Computed values

Q: What does r²SCAN give for LaYIn2 [Fm-3m]?
A: The ε′(633 nm) is -6.6 and the Im(ε) at 633 nm is 24.

Task: estimate the r2SCAN+rVV10 result for Ba8BiP4 [C2/m].
Answer: heat of formation -1.11 eV/atom

Task: estimate the r²SCAN result for BaMoTeO5F2 [P21/c].
Answer: density-of-states mass of conduction electrons 5.3 m0, effective conduction band density of states (300 K) 3e+20 cm⁻³, splitting between the lowest and second-lowest conduction bands 0.00 eV, effective mass (holes) 2.2 m0, density-of-states mass md* for holes 2.5 m0 and 300 K effective density of valence-band states NV 9.8e+19 cm⁻³

Task: estimate the r2SCAN+rVV10 result for BaAs2F8 [C2/m, #12].
Answer: rate of change of the band gap with pressure -48.1 meV/GPa, calculated slope of Eg versus the natural logarithm of volume 1.55 eV, calculated slope of the minimum direct gap vs. ln(V/V0) 1.58 eV and modulus of hydrostatic compression 32.1 GPa

Task: estimate the r²SCAN result for Y3Ag3Ga8 [Immm, #71].
Answer: interband ε2 averaged over 800–2500 nm 39

Q: What does r²SCAN give for HfZrNi2Pd2In2 [P-4m2]?
A: The mean Bader atomic volume of hafnium is 13.6 Å³, the mean Bader atomic volume of zirconium is 13.7 Å³, the mean Bader atomic volume of nickel is 15.7 Å³, the mean Bader atomic volume of palladium is 19.4 Å³ and the mean Bader atomic volume of indium is 17.4 Å³.

Q: What does r2SCAN shifted to the HSE06 gap give for KSrNpO4 [I4mm, #107]?
A: The RI (long-wavelength limit) is 1.86, the high-frequency dielectric constant ε∞ is 3.46, the RI at 589 nm is 1.90, the optical anisotropy Δn in the long-wavelength limit is 0.081, the double refraction for 589 nm light is 0.073 and the Abbe number is 27.

Q: What does r²SCAN give for Sc2GaAl2 [P4/mbm]?
A: The ε′(633 nm) is -0.80 and the Im(ε) at 633 nm is 24.